DFT results

Compound, Symmetry, Theory, Remark, ΔHf [eV/atom]
monoclinic Al5NiWTi, P2, PBEsol, -, -0.27
NbVNi6, P-6m2, RPA@r²SCAN, doubtful: it includes the strain energy of another functional's geometry, -0.21
Al2PN, Amm2, LDA, doubtful: it relaxed to a cell whose proportions differ from the given one's by over 8%, -0.56
cubic NbTaPbBaO6, F-43m, rSCAN, doubtful: it includes the strain energy of another functional's geometry, -2.72
Al3Ga2P2As3, Cm, PBEsol, -, -0.43
trigonal BiInRbH, P3m1, LDA, -, -0.29
rhombohedral Cr2VHf2N5, R3m, PBEsol, doubtful, -1.23
rhombohedral ZnBaC2O6, R-3m, HSE06, doubtful: it includes the strain energy of another functional's geometry, -1.92
monoclinic TaLuS4, P2/m, r²SCAN+D3(BJ), -, -1.63
tetragonal Ga2CaPo4, I422, PBEsol, -, -0.44
hexagonal PbGa5Sr5, P-6m2, PBEsol, -, -0.50
antiperovskite Ca3SnO, Pm-3m, RPA@r²SCAN, doubtful: it includes the strain energy of another functional's geometry, -1.75
tetragonal AlPd2, I4/mcm, PBEsol, -, -0.66
orthorhombic Mg3BaO4, Cmmm, r²SCAN, -, -2.55
monoclinic Au4Mo, C2/m, MACE-MPA-0 (machine-learned potential), -, 0.26
orthorhombic RuCr3Mn2Ta2, Pmmm, MACE-MPA-0 (machine-learned potential), -, -0.01
WNbS4, P-6m2, r²SCAN+D3(BJ), -, -1.11
hexagonal In2AuNi3, P6/mmm, TPSS, -, 0.01
trigonal Sn3In3Cu4, P3m1, LDA, doubtful: it includes the strain energy of another functional's geometry, -0.01
orthorhombic PtMg2O4, Cmmm, RPA@r²SCAN, -, -2.00
trigonal PtFeSe, P-3m1, r²SCAN+D3(BJ), -, -0.06
monoclinic AlZnAgSe3, Cc, PET-OMAD-S (machine-learned potential), -, -0.59
orthorhombic CuCo2Mg2O5, Amm2, PBEsol, doubtful: it relaxed to a cell whose proportions differ from the given one's by over 8%, -1.34
monoclinic Zn3Cd5S7Te, Cm, PET-OMat-S (machine-learned potential), -, -0.65